Simulation summary

Calculations on AlZn2Cr (P4/mmm) with DFT-r2SCAN yield a mean imaginary part of the interband dielectric function from 800 to 2500 nm of 32.